Computed values

When a free-standing (001)-cut membrane of rutile-structured TiO2 (P42/mnm) comprising 10 cationic layers (2×2 cell, with 4 × (O replaced by 2 F) on each face per 84 Å² cell) is calculated with r²SCAN on r²SCAN+rVV10 geometries (remark: not checked against measurements; these methods wrongly put other TiO2 phases below rutile), the ΔE vs. bulk rutile (P42/mnm) and free HF, H2O, 0 K is -55.5 meV per cation.